Relaxed structures from a DFT study of O on Si's site at the 90° Shockley partial in Si (Fd-3m)

They can include metastable forms and reference structures, such as a clean host or a free molecule. Learned potentials proposed many of the starting structures, and made any amorphous part.

The defect in the dipole's cell (OSi575), relaxed in r2SCAN:
576
Lattice="18.8433 -18.9121 -0.0004 21.0148 18.9121 -0.0003 0 0 15.3992" pbc="T T T"
Si 16.459 -12.985 0.046
Si 23.084 -12.993 0.048
Si 18.674 -12.2 0.041
Si 25.257 -12.16 0.042
Si 11.934 -9.84 0.032
Si 18.642 -9.84 0.001
Si 14.173 -9.041 0.001
Si 9.705 -5.781 0.049
Si 30.74 3.394 0.048
Si 30.727 5.808 0.037
Si 32.956 6.674 0.045
Si 26.261 9.053 0.007
Si 21.787 9.851 0.001
Si 28.496 9.865 0.032
Si 15.162 12.174 0.031
Si 21.751 12.212 0.038
Si 17.336 13.004 0.037
Si 23.966 13 0.049
Si 21.004 -16.151 0.102
Si 16.557 -15.346 0.084
Si 7.474 -6.649 0.053
Si 9.694 -3.366 0.071
Si 31.829 -2.937 0.074
Si 5.062 -2.746 0.11
Si 35.362 2.763 0.092
Si 8.649 2.896 0.132
Si 4.338 3.567 0.105
Si 17.231 15.356 0.089
Si 23.865 15.36 0.091
Si 19.409 16.163 0.095
Si 37.935 -0.391 0.179
Si 2.472 0.403 0.191
Si 35.675 0.403 0.23
Si 4.731 -0.391 0.262
Si 31.471 -0.649 0.368
Si 9.089 0.618 0.538
Si 29.296 -0.642 1.258
Si 11.361 0.628 1.429
Si 15.754 -0.393 1.698
Si 26.449 -3.563 1.821
Si 13.151 -3.468 1.829
Si 19.908 -3.539 1.839
Si 28.668 -2.849 1.806
Si 15.453 -2.737 1.826
Si 22.149 -2.742 1.835
Si 22.52 -0.4 1.822
Si 18.019 0.396 1.765
Si 24.844 0.366 1.815
Si 18.297 2.745 1.824
Si 11.779 2.91 1.789
Si 20.536 3.548 1.839
Si 13.994 3.597 1.808
Si 14.055 5.936 1.846
Si 15.297 -9.833 1.93
Si 21.95 -9.843 1.922
Si 28.52 -9.801 1.868
Si 17.529 -9.052 1.92
Si 24.148 -9.036 1.912
Si 30.73 -6.783 1.856
Si 17.563 -6.688 1.88
Si 24.173 -6.689 1.874
Si 19.796 -5.901 1.874
Si 26.383 -5.91 1.851
Si 13.088 -5.847 1.882
Si 25.025 2.726 1.863
Si 27.323 3.448 1.853
Si 27.362 5.846 1.895
Si 20.638 5.908 1.873
Si 16.261 6.705 1.869
Si 22.872 6.697 1.885
Si 9.687 6.795 1.864
Si 16.281 9.049 1.906
Si 22.901 9.062 1.92
Si 11.901 9.812 1.864
Si 25.132 9.849 1.932
Si 18.477 9.855 1.916
Si 17.691 -16.14 2.02
Si 19.89 -15.349 2.019
Si 13.096 -13.009 1.975
Si 19.786 -12.993 1.973
Si 15.322 -12.204 1.964
Si 21.985 -12.199 1.967
Si 10.819 -9.015 1.958
Si 10.829 -6.612 1.962
Si 32.907 -5.974 1.965
Si 6.317 -5.883 1.983
Si 32.837 -3.642 2.04
Si 6.242 -3.511 2.022
Si 34.97 -2.754 2.024
Si 8.464 -2.646 2.033
Si 31.962 2.669 1.999
Si 5.437 2.768 2.04
Si 34.183 3.528 2.002
Si 7.568 3.657 2.045
Si 7.508 5.988 1.973
Si 29.61 6.641 1.954
Si 29.614 9.045 1.956
Si 18.436 12.21 1.956
Si 25.105 12.22 1.968
Si 20.634 13.004 1.968
Si 20.527 15.361 2.012
Si 22.724 16.153 2.023
Si 1.399 -0.399 2.109
Si 39.003 0.41 2.101
Si 34.601 -0.406 2.181
Si 5.801 0.421 2.212
Si 32.305 0.319 2.308
Si 8.083 -0.31 2.397
Si 12.38 -0.302 3.424
Si 14.676 0.408 3.598
Si 29.624 -3.757 3.747
Si 12.027 -2.642 3.746
Si 19.096 -0.399 3.693
Si 21.356 0.405 3.701
Si 15.004 2.751 3.725
Si 10.776 3.757 3.74
Si 25.223 -9.832 3.843
Si 20.845 -9.065 3.843
Si 27.419 -9.059 3.795
Si 14.205 -6.654 3.812
Si 20.869 -6.712 3.805
Si 27.415 -6.74 3.78
Si 29.629 -6.061 3.772
Si 16.458 -5.895 3.8
Si 23.08 -5.928 3.799
Si 23.156 -3.586 3.767
Si 16.556 -3.533 3.757
Si 25.366 -2.841 3.76
Si 18.818 -2.749 3.758
Si 25.781 -0.541 3.797
Si 21.624 2.757 3.76
Si 28.512 2.815 3.792
Si 17.228 3.54 3.751
Si 23.888 3.543 3.766
Si 17.328 5.897 3.789
Si 23.981 5.907 3.804
Si 10.781 6.062 3.777
Si 13 6.741 3.775
Si 19.544 6.699 3.801
Si 26.235 6.675 3.812
Si 13 9.062 3.791
Si 19.572 9.059 3.837
Si 15.197 9.836 3.835
Si 21.787 9.851 3.848
Si 16.547 -15.35 3.936
Si 16.452 -12.991 3.897
Si 23.081 -12.996 3.899
Si 18.667 -12.208 3.892
Si 25.255 -12.165 3.891
Si 18.632 -9.85 3.851
Si 11.944 -9.82 3.883
Si 14.181 -9.031 3.851
Si 7.475 -6.65 3.903
Si 9.706 -5.782 3.899
Si 9.696 -3.367 3.921
Si 31.711 -2.821 3.945
Si 35.349 2.76 3.945
Si 30.798 3.461 3.907
Si 30.753 5.857 3.89
Si 32.976 6.703 3.897
Si 26.26 9.058 3.85
Si 28.497 9.863 3.882
Si 15.162 12.17 3.878
Si 21.751 12.212 3.887
Si 17.335 13.004 3.885
Si 23.966 13 3.898
Si 17.231 15.358 3.934
Si 23.866 15.36 3.94
Si 19.409 16.163 3.943
Si 21.004 -16.153 3.952
Si 5.063 -2.747 3.96
O 27.429 -0.352 4.005
Si 37.925 -0.392 4.031
Si 2.472 0.402 4.041
Si 8.65 2.896 3.983
Si 4.338 3.565 3.954
Si 4.732 -0.392 4.112
Si 35.661 0.402 4.084
Si 31.04 -0.546 4.195
Si 9.092 0.618 4.388
Si 28.674 -0.595 5.093
Si 11.364 0.629 5.279
Si 15.752 -0.393 5.548
Si 28.6 -2.902 5.639
Si 22.383 -0.396 5.636
Si 18.017 0.395 5.614
Si 24.627 0.398 5.611
Si 11.78 2.91 5.639
Si 28.52 -9.802 5.719
Si 30.73 -6.789 5.704
Si 17.556 -6.693 5.732
Si 24.15 -6.719 5.731
Si 26.357 -5.969 5.714
Si 19.788 -5.906 5.726
Si 13.087 -5.848 5.733
Si 26.407 -3.644 5.686
Si 13.151 -3.468 5.68
Si 19.89 -3.546 5.692
Si 15.452 -2.737 5.677
Si 22.123 -2.748 5.687
Si 18.294 2.744 5.672
Si 24.989 2.745 5.682
Si 20.532 3.548 5.686
Si 27.29 3.507 5.687
Si 13.995 3.597 5.658
Si 14.056 5.936 5.695
Si 20.637 5.908 5.721
Si 27.34 5.886 5.742
Si 16.262 6.704 5.718
Si 22.871 6.699 5.732
Si 9.687 6.795 5.715
Si 11.902 9.807 5.715
Si 13.091 -13.009 5.828
Si 19.782 -12.999 5.823
Si 15.318 -12.207 5.817
Si 21.98 -12.208 5.818
Si 21.94 -9.857 5.774
Si 15.294 -9.835 5.782
Si 17.525 -9.056 5.772
Si 24.136 -9.058 5.767
Si 10.818 -9.014 5.81
Si 10.829 -6.611 5.814
Si 32.898 -5.958 5.791
Si 6.317 -5.883 5.833
Si 32.823 -3.617 5.842
Si 7.509 5.988 5.823
Si 29.603 6.644 5.807
Si 16.281 9.048 5.754
Si 29.613 9.046 5.81
Si 22.901 9.063 5.769
Si 25.132 9.849 5.78
Si 18.477 9.855 5.765
Si 18.436 12.21 5.804
Si 25.106 12.22 5.816
Si 20.635 13.004 5.816
Si 17.688 -16.144 5.868
Si 19.886 -15.353 5.868
Si 6.243 -3.511 5.871
Si 34.962 -2.753 5.858
Si 8.465 -2.646 5.882
Si 39.001 0.408 5.947
Si 31.953 2.674 5.863
Si 5.438 2.767 5.89
Si 34.177 3.529 5.861
Si 7.569 3.657 5.895
Si 20.526 15.36 5.859
Si 22.724 16.152 5.872
Si 1.399 -0.4 5.958
Si 34.507 -0.419 5.981
Si 32.168 0.299 6.087
Si 5.804 0.421 6.06
Si 8.085 -0.31 6.247
Si 27.965 0.339 7.229
Si 12.38 -0.301 7.276
Si 14.676 0.408 7.45
Si 25.701 -0.401 7.501
Si 27.425 -6.748 7.638
Si 29.637 -6.047 7.615
Si 23.091 -5.898 7.649
Si 29.639 -3.739 7.574
Si 16.549 -3.538 7.61
Si 23.189 -3.542 7.615
Si 18.809 -2.751 7.614
Si 25.406 -2.753 7.589
Si 12.027 -2.642 7.597
Si 19.076 -0.399 7.555
Si 21.326 0.408 7.567
Si 28.386 2.665 7.599
Si 15.004 2.752 7.576
Si 21.617 2.759 7.609
Si 17.228 3.538 7.601
Si 23.883 3.549 7.611
Si 10.778 3.757 7.591
Si 17.329 5.894 7.637
Si 10.783 6.061 7.628
Si 13.002 6.74 7.626
Si 13.002 9.061 7.641
Si 16.453 -12.99 7.747
Si 23.082 -12.997 7.749
Si 18.669 -12.205 7.742
Si 25.256 -12.167 7.743
Si 11.93 -9.843 7.733
Si 18.635 -9.845 7.702
Si 25.225 -9.835 7.695
Si 20.85 -9.055 7.694
Si 27.424 -9.064 7.652
Si 14.169 -9.044 7.702
Si 14.197 -6.664 7.663
Si 20.878 -6.697 7.656
Si 16.451 -5.901 7.652
Si 30.717 5.804 7.743
Si 23.976 5.913 7.655
Si 19.544 6.698 7.65
Si 26.226 6.693 7.67
Si 32.948 6.671 7.748
Si 19.573 9.058 7.685
Si 26.255 9.071 7.706
Si 15.195 9.844 7.677
Si 21.788 9.851 7.698
Si 28.495 9.867 7.735
Si 15.157 12.183 7.711
Si 21.752 12.211 7.735
Si 17.333 13.007 7.73
Si 23.967 13 7.746
Si 21.004 -16.154 7.8
Si 16.549 -15.351 7.785
Si 7.475 -6.647 7.754
Si 9.706 -5.78 7.751
Si 9.696 -3.365 7.772
Si 31.766 -2.876 7.799
Si 5.064 -2.747 7.808
Si 35.351 2.76 7.791
Si 8.651 2.895 7.833
Si 30.721 3.388 7.754
Si 4.338 3.564 7.804
Si 17.226 15.36 7.776
Si 23.868 15.359 7.788
Si 19.404 16.163 7.786
Si 37.894 -0.395 7.856
Si 2.477 0.402 7.886
Si 35.611 0.393 7.889
Si 4.735 -0.392 7.96
Si 31.289 -0.598 8.153
Si 9.093 0.617 8.239
Si 29.032 -0.617 9.055
Si 11.366 0.628 9.132
Si 15.747 -0.393 9.404
Si 24.656 0.407 9.447
Si 26.425 -3.594 9.514
Si 13.149 -3.469 9.531
Si 19.896 -3.543 9.542
Si 28.634 -2.894 9.472
Si 15.45 -2.738 9.53
Si 22.131 -2.739 9.536
Si 22.403 -0.389 9.485
Si 18.009 0.397 9.475
Si 18.293 2.746 9.525
Si 24.974 2.752 9.537
Si 11.781 2.91 9.491
Si 20.531 3.55 9.539
Si 27.272 3.494 9.533
Si 13.997 3.596 9.511
Si 14.057 5.936 9.547
Si 15.294 -9.836 9.631
Si 21.946 -9.849 9.623
Si 28.523 -9.806 9.573
Si 17.526 -9.054 9.621
Si 24.142 -9.044 9.614
Si 30.733 -6.783 9.552
Si 17.558 -6.691 9.582
Si 24.162 -6.701 9.576
Si 32.912 -5.979 9.649
Si 19.79 -5.902 9.576
Si 26.366 -5.932 9.552
Si 13.085 -5.85 9.584
Si 20.635 5.91 9.574
Si 27.338 5.873 9.586
Si 16.264 6.703 9.565
Si 22.868 6.701 9.585
Si 9.689 6.791 9.567
Si 16.282 9.047 9.595
Si 22.899 9.065 9.621
Si 11.903 9.812 9.563
Si 18.479 9.853 9.614
Si 25.128 9.856 9.635
Si 18.438 12.208 9.649
Si 17.691 -16.142 9.715
Si 19.889 -15.351 9.716
Si 13.091 -13.011 9.676
Si 19.785 -12.995 9.672
Si 15.318 -12.206 9.666
Si 21.983 -12.202 9.667
Si 10.815 -9.018 9.66
Si 10.827 -6.614 9.663
Si 6.316 -5.881 9.684
Si 32.851 -3.647 9.709
Si 6.242 -3.51 9.722
Si 34.979 -2.756 9.715
Si 8.464 -2.646 9.733
Si 31.956 2.667 9.707
Si 5.438 2.767 9.74
Si 34.178 3.529 9.704
Si 7.568 3.656 9.745
Si 7.51 5.987 9.674
Si 29.596 6.638 9.657
Si 29.61 9.042 9.659
Si 25.103 12.225 9.669
Si 20.636 13.003 9.663
Si 20.528 15.36 9.703
Si 22.725 16.152 9.717
Si 1.393 -0.401 9.793
Si 38.993 0.407 9.772
Si 34.598 -0.409 9.868
Si 5.801 0.42 9.911
Si 32.315 0.322 10.015
Si 8.084 -0.309 10.097
Si 12.382 -0.302 11.13
Si 28.049 0.321 11.081
Si 25.762 -0.397 11.324
Si 14.68 0.407 11.308
Si 29.647 -3.738 11.423
Si 25.428 -2.742 11.435
Si 12.026 -2.642 11.448
Si 19.091 -0.399 11.408
Si 21.346 0.408 11.422
Si 28.403 2.66 11.438
Si 15.007 2.751 11.428
Si 10.777 3.756 11.441
Si 25.227 -9.829 11.543
Si 27.423 -9.053 11.497
Si 20.855 -9.049 11.543
Si 14.199 -6.663 11.513
Si 20.886 -6.691 11.504
Si 27.425 -6.733 11.479
Si 29.64 -6.045 11.466
Si 16.454 -5.899 11.502
Si 23.1 -5.889 11.496
Si 16.554 -3.536 11.461
Si 23.206 -3.532 11.46
Si 18.816 -2.749 11.464
Si 21.617 2.76 11.464
Si 17.231 3.54 11.456
Si 23.877 3.549 11.47
Si 17.329 5.899 11.491
Si 23.975 5.912 11.507
Si 10.783 6.06 11.479
Si 13 6.744 11.476
Si 19.546 6.697 11.505
Si 26.227 6.684 11.516
Si 13.001 9.066 11.492
Si 19.572 9.057 11.538
Si 15.202 9.827 11.526
Si 21.004 -16.153 11.649
Si 16.556 -15.344 11.633
Si 16.458 -12.985 11.595
Si 23.083 -12.994 11.598
Si 18.673 -12.2 11.591
Si 25.256 -12.162 11.592
Si 11.931 -9.842 11.582
Si 18.64 -9.84 11.551
Si 14.171 -9.043 11.552
Si 7.474 -6.649 11.603
Si 9.705 -5.782 11.6
Si 9.695 -3.366 11.622
Si 31.78 -2.891 11.649
Si 35.36 2.765 11.639
Si 30.732 3.389 11.6
Si 30.721 5.805 11.59
Si 32.951 6.671 11.596
Si 26.256 9.063 11.554
Si 21.787 9.849 11.552
Si 28.494 9.865 11.583
Si 15.173 12.157 11.561
Si 21.749 12.211 11.587
Si 17.342 13 11.58
Si 23.964 13.001 11.6
Si 17.246 15.353 11.625
Si 23.863 15.361 11.64
Si 19.42 16.162 11.636
Si 5.06 -2.746 11.659
Si 37.949 -0.391 11.713
Si 2.464 0.401 11.732
Si 8.65 2.896 11.683
Si 4.338 3.565 11.653
Si 4.726 -0.392 11.807
Si 35.7 0.409 11.754
Si 31.333 -0.61 12.012
Si 9.09 0.618 12.089
Si 29.074 -0.607 12.936
Si 11.361 0.628 12.981
Si 28.656 -2.884 13.329
Si 15.763 -0.393 13.259
Si 22.445 -0.387 13.335
Si 18.034 0.394 13.335
Si 24.714 0.403 13.291
Si 11.78 2.909 13.34
Si 28.521 -9.799 13.419
Si 30.733 -6.775 13.406
Si 17.563 -6.688 13.431
Si 24.168 -6.694 13.424
Si 19.797 -5.898 13.425
Si 26.374 -5.924 13.4
Si 13.087 -5.849 13.433
Si 26.444 -3.585 13.363
Si 13.151 -3.468 13.38
Si 19.908 -3.539 13.39
Si 15.453 -2.737 13.379
Si 22.147 -2.734 13.383
Si 18.3 2.745 13.38
Si 24.99 2.751 13.386
Si 20.54 3.543 13.4
Si 27.286 3.489 13.377
Si 13.995 3.598 13.359
Si 14.056 5.937 13.396
Si 20.64 5.905 13.428
Si 27.345 5.869 13.432
Si 16.262 6.706 13.42
Si 22.875 6.692 13.443
Si 9.688 6.797 13.415
Si 11.901 9.818 13.416
Si 13.098 -13.007 13.525
Si 19.787 -12.993 13.522
Si 15.323 -12.202 13.515
Si 21.985 -12.199 13.516
Si 15.298 -9.832 13.48
Si 21.949 -9.845 13.472
Si 17.53 -9.051 13.47
Si 10.816 -9.018 13.508
Si 24.145 -9.039 13.463
Si 10.828 -6.614 13.512
Si 32.926 -6.004 13.49
Si 6.315 -5.882 13.533
Si 32.883 -3.683 13.539
Si 7.509 5.99 13.523
Si 29.601 6.639 13.504
Si 29.612 9.042 13.507
Si 16.281 9.051 13.455
Si 22.901 9.058 13.474
Si 25.132 9.846 13.486
Si 18.478 9.855 13.466
Si 18.437 12.209 13.505
Si 25.104 12.219 13.52
Si 20.635 13.004 13.517
Si 17.694 -16.14 13.566
Si 19.891 -15.349 13.567
Si 6.24 -3.51 13.571
Si 34.998 -2.761 13.557
Si 8.462 -2.646 13.582
Si 39.006 0.411 13.645
Si 31.97 2.673 13.553
Si 5.437 2.768 13.589
Si 34.188 3.534 13.554
Si 7.567 3.658 13.594
Si 20.526 15.361 13.561
Si 22.724 16.154 13.573
Si 1.401 -0.399 13.656
Si 34.655 -0.408 13.697
Si 32.399 0.334 13.824
Si 5.796 0.421 13.759
Si 8.08 -0.31 13.945
Si 12.379 -0.302 14.975
Si 28.095 0.331 14.959
Si 14.674 0.408 15.15
Si 25.811 -0.401 15.19
Si 27.424 -9.048 15.347
Si 27.428 -6.727 15.329
Si 29.64 -6.03 15.323
Si 23.105 -5.887 15.345
Si 29.663 -3.713 15.287
Si 16.558 -3.534 15.309
Si 23.214 -3.53 15.309
Si 18.822 -2.748 15.311
Si 25.439 -2.74 15.283
Si 12.026 -2.642 15.296
Si 19.13 -0.4 15.267
Si 21.41 0.396 15.293
Si 28.42 2.668 15.288
Si 15.004 2.752 15.276
Si 21.64 2.751 15.322
Si 17.227 3.541 15.303
Si 23.908 3.527 15.336
Si 10.776 3.757 15.289
Si 17.328 5.897 15.34
Si 10.782 6.062 15.327
Si 13 6.743 15.324
Si 13 9.064 15.341
Si 25.228 -9.826 15.392
Si 20.857 -9.048 15.392
Si 14.201 -6.661 15.362
Si 20.889 -6.689 15.353
Si 16.457 -5.897 15.35
Si 23.988 5.896 15.364
Si 19.544 6.699 15.353
Si 26.24 6.667 15.372
Si 19.572 9.058 15.387
Si 15.197 9.839 15.386
